When a lead atom occupying a gallium lattice site in ordered Ga₀.₇₅Al₀.₂₅P (P4̄3m, No. 215) (atomically ordered alloy) is calculated with G0W0 from r²SCAN + r²SCAN relaxation energies (remark: spin-orbit coupling matters here, and is left out; not converged with the cell's size; not checked against measurements), the transition level above valence band (+1/0) is 1.76 eV and the transition level above valence band (0/-1) is 2.17 eV.

We ran HISS on Ti on Sn's site in rutile SnO2 (P42/mnm) (net spin 1 μB at charge +1 and 0 μB at charge 0) (remark: this method missed its lab check) and found that its transition level above valence band (+1/0) is 0.92 eV and its transition level below conduction band (+1/0) is 3.13 eV.

We ran r²SCAN+rVV10 on r²SCAN geometries on an interstitial Mo atom in normal-density a-SiO₂ generated by bond switching (lowest-energy site per supercell, averaged over supercells) (remark: not checked against measurements; the glass is a bond-switching model; inside a band) and found that its transition level above valence band (+3/+2) is -0.07 eV.

When (Ni_WV_S) pair in suspended monolayer 2H-WS₂ is calculated with DFT-HSE06 (remark: such values missed their lab check), the transition level above valence band (-1/-2) is 2.49 eV, the transition level below conduction band (-1/-2) is -0.13 eV and the transition level relative to the vacuum level (-1/-2) is -3.62 eV.

When Ni on Mg's site in MgZnSe2 (P-4m2) (an ordered alloy) is calculated with DFT-HSE06 (remark: less sure for a partly filled d or f shell; the host's gap may be too narrow; this method missed its lab check), the transition level above valence band (0/-1) is 2.26 eV and the transition level below conduction band (0/-1) is 0.69 eV.

We ran HISS on the complex formed by a carbon atom occupying an arsenic lattice site and an arsenic vacancy in cubic GaAs (net magnetization 0 μB (q = +2), 1 μB (q = +1)) (remark: one charge is never the lowest (negative U); this method missed its lab check) and found that its transition level above valence band (+2/+1) is 0.67 eV and its transition level below conduction band (+2/+1) is 1.05 eV.

We ran DFT-HSE06 on the complex formed by a tantalum atom occupying a hafnium lattice site and a hydrogen interstitial defect in m-HfO₂ (total magnetization (μB): 1 for q = -1, 2 for q = -2, metastable minimum for q = -1) (remark: the pair isn't bound at some charges) and found that its transition level above valence band (-1/-2) is 5.31 eV and its transition level below conduction band (-1/-2) is 0.41 eV.

When a silicon atom occupying an oxygen lattice site in rhombohedral AlLaO₃ (R3̄c, No. 167) is calculated with r²SCAN with HSE06 band edges (remark: r2SCAN misplaces the host's 4f levels; the host's gap may be too narrow), the transition level above valence band (+2/0) is 3.60 eV and the transition level below conduction band (+2/0) is 1.71 eV.

We ran DFT-HSE06 on Pt on Sb's site in orthorhombic Sb2Se3 (Pnma) (on the 4c site with 6 Se neighbours at a mean 2.95 Å) (remark: spin-orbit coupling matters here, and is left out; less sure for a partly filled d or f shell) and found that its transition level above valence band (+3/-1) is 0.34 eV and its transition level below conduction band (+3/-1) is 1.10 eV.

We ran DFT-HSE06 on the complex formed by a lanthanum atom occupying an aluminum lattice site and a lanthanum atom occupying an aluminum lattice site in alpha-Al₂O₃ (R3̄c, No. 167) (ground-state configuration in each charge state) (remark: not checked against measurements) and found that its transition level above valence band (0/-1) is 8.06 eV, its pressure coefficient of the transition level's height above the valence band (0/-1) is 23 meV/GPa and its pressure coefficient of the transition level's depth below the conduction band (0/-1) is 29 meV/GPa.

We ran r²SCAN+rVV10 with HSE06 band edges on a tin atom occupying a bismuth lattice site in rhombohedral Bi₂Te₃ (remark: spin-orbit coupling matters here, and is left out; this method missed its lab check) and found that its transition level above valence band (0/-1) is 0.08 eV and its transition level below conduction band (0/-1) is 0.77 eV.

When interstitial Mn in amorphous HfO₂ (lowest-energy site per supercell, averaged over supercells) is calculated with DFT-r2SCAN (remark: not checked against measurements; a learned potential made the glass; an electronic state is unsure; charge or spin leaves the guest in some cells), the transition level above valence band (+2/+1) is 3.22 eV.

We ran DFT-r2SCAN on O interstitial in amorphous InGaZnO₄ (at a site where it rests at charge 0 as a peroxide ion, with O bonded to Ga at 1.86 Å, Ga at 2.25 Å, and O bonded to Zn at 1.92 Å) (remark: a learned potential made the glass; not checked against measurements, and a related check on crystals missed; a single hole may be bound too weakly; one site in one model; includes a lasting rearrangement of the glass) and found that its transition level above valence band (-1/-2) is 0.38 eV.

When (Co_MoV_Se) pair in suspended monolayer 2H-MoSe₂ is calculated with r²SCAN+rVV10 + spin-orbit coupling (remark: such values missed their lab check), the transition level above valence band (-1/-2) is 1.70 eV, the transition level below conduction band (-1/-2) is -0.24 eV and the transition level relative to the vacuum level (-1/-2) is -3.78 eV.

We ran G0W0 from r²SCAN + r²SCAN relaxation energies on a hydrogen atom occupying a phosphorus lattice site in ordered In₀.₅Al₀.₅P (P4̄m2, No. 115) (remark: not converged with the cell's size; not checked against measurements) and found that its transition level above valence band (+2/0) is 0.81 eV and its transition level above valence band (0/-1) is 1.89 eV.

When an extra Sn atom in hydrogenated amorphous carbon (a-C:H) with 36% H (mean over cells' lowest sites) is calculated with DD-PBE0 on r²SCAN geometries (remark: not checked against measurements; the glass is a bond-switching model; charge or spin leaves the guest in some cells), the transition level above valence band (+1/0) is 0.63 eV.